DFT results

clean Mo(110) surface, reaction MoO2Cl2 → MoOCl2* + O* at a full inhibitor layer of methanesulfonic acid (bound by MeSO3H → CH3SO3* + ½ H2; 5.9 per nm²), lateral cell area: 1.54 nm² by optB88-vdW//r2SCAN+rVV10 (remark: not checked against measurements; an inhibitor lifts off the surface, over an unknown barrier; includes a rearrangement of the surface; the inhibitors move aside, over an unknown barrier; the top may be a constrained point on the way into the layer) => transition-state level, with the zero of energy at the separated reactants 0.48 eV, ETS(inhibited) − ETS(uninhibited), each at its best site 5.11 eV